* shorted metal-ferroelectric-metal structure of Pca2_1 HfO2(001) with Ag(111) as top and bottom electrodes, 8 cation layers thick, fcc Ag strained to match the film, abrupt interfaces, single domain, polarization referenced to cubic fluorite: RPBE on r²SCAN+rVV10 geometries (remark: not checked against measurements) through-thickness electric field in the film (positive along P, negative against it) -2.1 MV/cm
* shorted metal-ferroelectric-metal structure of Pca2_1 Hf0.5Zr0.5O2(001) with Mo(110) as top and bottom electrodes, 8 cation planes thick, ordered alloy, bcc Mo strained to fit the film, abrupt single-domain model, polarization counted from cubic fluorite, with 1/2 O removed and 1/2 N added for each outermost cation at its top interface, polarized toward the top interface: PBEsol on r²SCAN+rVV10 geometries (remark: not checked against measurements) through-thickness electric field in the film (positive along P, negative against it) -1.3 MV/cm
* shorted metal-ferroelectric-metal structure of Pca2_1 Hf0.5Zr0.5O2(111) with Ru(0001) as top and bottom electrodes, 6 cation planes thick, ordered alloy, hcp Ru strained to fit the film, abrupt single-domain model, polarization counted from cubic fluorite, with Si in place of all the outermost cations at its top interface, polarized away from the top interface: PBEsol on r²SCAN+rVV10 geometries (remark: not checked against measurements; the film became distorted at an interface) through-thickness electric field in the film (positive along P, negative against it) 1.9 MV/cm
* ferroelectric orthorhombic (Pca2_1) Hf0.5Zr0.5O2(001) sandwiched between NbN(110) electrodes under short-circuit conditions, 8 cation layers, ordered alloy, rock-salt NbN strained to match the film, abrupt interfaces, single domain, polarization referenced to cubic fluorite: TASK on r²SCAN+rVV10 geometries (remark: not checked against measurements) through-thickness electric field in the film (positive along P, negative against it) -8.2 MV/cm
* (0001)-oriented wurtzite Al0.75Y0.25N between short-circuited tantalum-terminated TaN(111) electrodes, 8 cation layers, ordered alloy whose minority cations form zigzag chains, rocksalt TaN pseudomorphic to the film, single ferroelectric domain, abrupt junctions: LDA on r²SCAN+rVV10 geometries (remark: not checked against measurements; the electrode is strained by up to 7.8%; an electrode reconstructed) through-thickness electric field in the film (positive along P, negative against it) 2.1 MV/cm
* w-Al0.67Sc0.33N(0001) capacitor (Al(111) electrodes, shorted, V = 0), 8 cation planes thick, ordered alloy with zigzag chains of the rarer cation, fcc Al strained to fit the film, abrupt single-domain model, with 1/3 N added for each outermost cation at its top interface, polarized away from the top interface: TASK on r²SCAN+rVV10 geometries (remark: not checked against measurements; an electrode reconstructed) through-thickness electric field in the film (positive along P, negative against it) 1.9 MV/cm
* shorted metal-ferroelectric-metal structure of Pca2_1 HfO2(001) with Pt(111) as top and bottom electrodes, 8 cation layers thick, fcc Pt strained to match the film, abrupt interfaces, single domain, polarization referenced to cubic fluorite: PBEsol in Quantum ESPRESSO on r²SCAN+rVV10 geometries (remark: not checked against measurements; the electrode is strained by up to 6.2%; an electrode reconstructed) through-thickness electric field in the film (positive along P, negative against it) 1.4 MV/cm
* w-Al0.67Sc0.33N(0001) capacitor (Pt(111) electrodes, shorted, V = 0), 8 cation monolayers, chemically ordered with zigzag rows of the minor cation, single-domain state, abrupt contacts to fcc Pt strained onto the film: RPBE on r²SCAN+rVV10 geometries (remark: not checked against measurements) through-thickness electric field in the film (positive along P, negative against it) 1.9 MV/cm
* w-Al0.67Sc0.33N(0001) capacitor (Mo(110) electrodes, shorted, V = 0), 8 cation layers thick, ordered alloy with zigzag minority-cation chains, bcc Mo strained to match the film, abrupt interfaces, single domain: r²SCAN+rVV10 (remark: not checked against measurements) through-thickness electric field in the film (positive along P, negative against it) 2.1 MV/cm
* w-GaN(0001) parallel-plate capacitor (RuAl(110) plates, shorted, V = 0), monodomain ferroelectric 8 cation layers thick, CsCl-type RuAl constrained to its in-plane lattice, abrupt interfaces: RPBE on r²SCAN+rVV10 geometries (remark: not checked against measurements; the electrode is strained by up to 7.6%) through-thickness electric field in the film (positive along P, negative against it) 2.1 MV/cm
* a shorted capacitor of tetragonal (P4mm) BaTiO3 (001) between Pd(001) electrodes, 17 cation planes thick, ending in BaO, fcc Pd strained to fit the film, abrupt single-domain model: PBEsol on r²SCAN+rVV10 geometries (remark: not checked against measurements) through-thickness electric field in the film (positive along P, negative against it) -0.8 MV/cm
* short-circuited ZrB2(0001)/Al0.75Sc0.25N(0001)/ZrB2(0001) capacitor with a wurtzite film and Zr-terminated electrodes, abrupt-interface single-domain slab with 8 cation planes, minority cations forming ordered zigzag chains, film lattice imposed in plane on AlB2-type ZrB2: TASK on r²SCAN+rVV10 geometries (remark: not checked against measurements; carriers spilled into the film in r2SCAN+rVV10, so barriers and fields reflect a pinned band edge, not the interface) through-thickness electric field in the film (positive along P, negative against it) 12.5 MV/cm
* shorted metal-ferroelectric-metal structure of Pca2_1 Hf0.5Zr0.5O2(001) with Ag(111) as top and bottom electrodes, 8 cation layers thick, ordered alloy, fcc Ag strained to match the film, abrupt interfaces, single domain, polarization relative to cubic fluorite: RPBE on r²SCAN+rVV10 geometries (remark: not checked against measurements) through-thickness electric field in the film (positive along P, negative against it) 1.0 MV/cm
* (0001)-oriented wurtzite Ga0.67Sc0.33N between short-circuited nitrogen-terminated TaN(111) electrodes, 8 cation layers, ordered alloy whose minority cations form zigzag chains, rocksalt TaN pseudomorphic to the film, single ferroelectric domain, abrupt junctions: r²SCAN+rVV10 (remark: not checked against measurements; the electrode is strained by up to 6.5%; an electrode reconstructed) through-thickness electric field in the film (positive along P, negative against it) -1.8 MV/cm
* (0001)-oriented wurtzite AlN between short-circuited silicon-terminated NiSi2(001) electrodes, monodomain film of 8 cation layers, NiSi2 in the fluorite structure strained to match it, abrupt interfaces: RPBE on r²SCAN+rVV10 geometries (remark: not checked against measurements; an electrode reconstructed) through-thickness electric field in the film (positive along P, negative against it) 4.0 MV/cm
* orthorhombic (Pca2_1) ZrO2(111) ferroelectric capacitor with W-terminated WN(0001) electrodes at zero bias, 6 cation monolayers, single-domain state, abrupt contacts to NiAs-type WN strained onto the film, P defined relative to centrosymmetric cubic fluorite: TASK on r²SCAN+rVV10 geometries (remark: not checked against measurements) through-thickness electric field in the film (positive along P, negative against it) 4.5 MV/cm